Calculated properties

Ba3Pt4Al4 (space group Cmcm), r2SCAN structure, axes b < a < c
functional: HSE06
specific Sharvin conductance, (001) plane: 0.279 ×10¹⁵ S/m²
specific Sharvin conductance, (100) plane: 0.259 ×10¹⁵ S/m²
specific Sharvin conductance, (010) plane: 0.214 ×10¹⁵ S/m²
specific Sharvin conductance, (110) plane: 0.241 ×10¹⁵ S/m²
specific Sharvin conductance, (101) plane: 0.276 ×10¹⁵ S/m²
specific Sharvin conductance, (011) plane: 0.251 ×10¹⁵ S/m²